Al at the Σ19 (331)[1-10] symmetric tilt grain boundary in fcc Cu, substituting for Cu, 3.59 solute atoms per nm² | LAK + Landauer transport (remark: the same calculation in r2SCAN missed its lab check on pure metals' clean boundaries; may not be converged) | Δγ$_{GB}$ (specific resistance change from the clean GB): 0.091 fΩ m² | specific resistance (resistance × area): 0.355 fΩ m² | average probability of electron reflection: 29.1 % | ballistic Landauer conductance per unit area: 0.8188 ×10¹⁵ S/m²
Zn at the Σ3 (112)[1-10] symmetric tilt grain boundary (coherent twin) in bcc W, substituting for W, 2.71 solute atoms per nm² | LAK + Landauer transport (remark: the same calculation in r2SCAN missed its lab check on pure metals' clean boundaries; the functionals differ widely on the added resistance; may not be converged) | Δγ$_{GB}$ (specific resistance change from the clean GB): 0.65 fΩ m² | specific resistance (resistance × area): 1.76 fΩ m² | average probability of electron reflection: 56.3 % | ballistic Landauer conductance per unit area: 0.3200 ×10¹⁵ S/m²
W impurity in a Σ3 [1-10](112) symmetric tilt boundary of FCC Rh, solute in place of Rh, solute density per area 2.83 nm⁻² | r2SCAN + Landauer transport (remark: this method missed its lab check on pure metals' clean boundaries; the solute hardly binds there; the solute's site lies off the boundary plane; may not be converged) | Δγ$_{GB}$ (specific resistance change from the clean GB): 0.078 fΩ m² | specific resistance (resistance × area): 0.446 fΩ m² | average probability of electron reflection: 50.8 % | ballistic Landauer conductance per unit area: 1.139 ×10¹⁵ S/m²
W solute at the Σ9 (221)[1-10] STGB in fcc Ir, solute in place of Ir, solute density per area 4.51 nm⁻² | r2SCAN + Landauer transport (remark: this method missed its lab check on pure metals' clean boundaries; may not be converged) | Δγ$_{GB}$ (specific resistance change from the clean GB): 0.256 fΩ m² | specific resistance (resistance × area): 0.891 fΩ m² | average probability of electron reflection: 63.5 % | ballistic Landauer conductance per unit area: 0.7132 ×10¹⁵ S/m²